Computed values

barium sulfite (P2_1/m) by r²SCAN -> electron density of states mass 1.7 m_e, effective density of conduction states at 300 K 5.5e+19 per cm³, distance to the next conduction band 0.00 eV, hole mass 2.4 m_e, hole density of states mass 4.2 m_e, effective density of valence states at 300 K 2.1e+20 per cm³
GaY (Pm-3m) by r²SCAN -> reflectance (450 nm) 65 %, reflectance (550 nm) 61 %, reflectance (633 nm) 62 %, reflectance (650 nm) 62 %
In3Pd4 (R-3) by r²SCAN (remark: metallic, and in good metals electrons carry most of the heat) -> bulk over shear modulus 6.19, longitudinal sound speed 3.80 km/s, transverse sound speed 1.38 km/s, mean sound speed 1.57 km/s, Debye temperature 182 K, minimum lattice thermal conductivity 0.55 W/(m K)
Zn6Ac2Si3 (P-62m) by r²SCAN -> reflectance (450 nm) 60 %, reflectance (550 nm) 59 %, reflectance (633 nm) 57 %, reflectance (650 nm) 56 %
La3GeTe2 (Immm) by r2SCAN+rVV10 -> elastic constant (C11) 102 GPa, elastic constant (C12) 14.8 GPa, elastic constant (C13) 59.6 GPa, elastic constant (C22) 154 GPa, elastic constant (C23) 16.7 GPa, elastic constant (C33) 97.7 GPa
Ru2CaSiC (Cmcm) by r²SCAN -> states at the Fermi level per eV per atom of its element (Ca 3d) 0.31, states at the Fermi level per eV per atom of its element (Ru 4d) 1.02, states at the Fermi level per eV per atom of its element (Si 3p) 0.40, states at the Fermi level per eV per atom of its element (C 2p) 0.22
Pd3Ni4V (I4/mmm) by r²SCAN -> formation energy -0.06 eV/atom
GaZn3Hf4 (Pmm2) by r²SCAN (remark: metallic, and in good metals electrons carry most of the heat) -> bulk over shear modulus 1.68, longitudinal sound speed 4.48 km/s, transverse sound speed 2.58 km/s, mean sound speed 2.87 km/s, Debye temperature 325 K, minimum lattice thermal conductivity 0.78 W/(m K)
Fr3LaF6 (C2/m) by r2SCAN with spin–orbit coupling -> valence split off energy 0.51 eV, valence spin splitting 0.00 meV, valence spin splitting coefficient α 0.00 eV Å, conduction spin splitting 0.00 meV, conduction spin splitting coefficient α 0.00 eV Å
AgCuPt (I4mm) by r²SCAN -> mean interband ε2 from 800 to 2500 nm 21
K5H3Br2 (C2/m) by r2SCAN+rVV10 -> field gradient Vzz (Br) -0.72 ×10²¹ V/m², field gradient's asymmetry (Br) 0.87, quadrupole coupling size (Br) 5.38 MHz, highest NQR line (Br) 3.01 MHz
C7H6O4 (P-1) by r2SCAN+rVV10 -> hole mass (at 13° from [011]) 3.3 m_e, hole mass (at 8° from [01−1]) 4.3 m_e, hole mass (at 10° from the normal to the bc plane) 15 m_e
RhLiK2Br6 (P-3m1) by r2SCAN with spin–orbit coupling -> valence spin splitting 0.00 meV, valence spin splitting coefficient α 0.00 eV Å, conduction spin splitting 0.00 meV, conduction spin splitting coefficient α 0.00 eV Å
Sr19Ca (P4/mmm) by r²SCAN -> states at the Fermi level per eV per atom of its element (Sr 4d) 0.54, states at the Fermi level per eV per atom of its element (Ca 3d) 0.34
Ba4RhAsI2 (P2/m) by r2SCAN+rVV10 -> hole mass (along b) 1.2 m_e, hole mass (at 16° from c) 6.2 m_e, hole mass (at 16° from the normal to the bc plane) 9.9 m_e
Pd6Sr2Si (R-3m) by r²SCAN -> quadrupole coupling size (Pd) 135 MHz, highest NQR line (Pd) 40.5 MHz, field gradient Vzz (Si) -3.10 ×10²¹ V/m², field gradient's asymmetry (Si) 0.00
VCo3Se4 (R3m) by r²SCAN -> shear modulus 22.7 GPa, Young's modulus 56.7 GPa, Poisson ratio 0.25, density 5.41 g/cm³, hydrostatic bulk modulus 37.7 GPa, universal anisotropy index 0.06
Au2CuTa (P4/mmm) by r²SCAN (remark: metallic, and in good metals electrons carry most of the heat) -> bulk over shear modulus 3.41, longitudinal sound speed 3.90 km/s, transverse sound speed 1.79 km/s, mean sound speed 2.02 km/s, Debye temperature 239 K, minimum lattice thermal conductivity 0.66 W/(m K)
PuHgH2Cl8 (P-1) by r2SCAN+rVV10 -> magnetisation 0.16 T
α-samarium (R-3m) by r²SCAN -> states at the Fermi level 1.07 per eV per atom
Co2TaB (P2_1/c) by r²SCAN -> elastic constant (C11) 534 GPa, elastic constant (C12) 126 GPa, elastic constant (C13) 165 GPa, elastic constant (C22) 458 GPa, elastic constant (C23) 179 GPa, elastic constant (C33) 469 GPa
Sc2PtIn8 (P4/mmm) by r²SCAN (remark: metallic, and in good metals electrons carry most of the heat) -> bulk over shear modulus 2.97, longitudinal sound speed 3.62 km/s, transverse sound speed 1.75 km/s, mean sound speed 1.96 km/s, Debye temperature 207 K, minimum lattice thermal conductivity 0.50 W/(m K)
La2NiPd (P21/m) by r²SCAN -> unscreened plasma energy of free electrons 4.37 eV, least unscreened plasma energy over polarisations 3.74 eV, lowest plasmon 11.24 eV, plasmonic quality −ε1/ε2 at 633 nm 0.11, sunlight absorbed by an opaque piece 42 %, daylight through a 10 nm film 25 %
AuPd9Zr2 (P4/mmm) by r²SCAN -> nearest neighbours (Zr–Pd) 2.75 Å, nearest neighbours (Pd–Pd) 2.80 Å, nearest neighbours (Pd–Au) 2.82 Å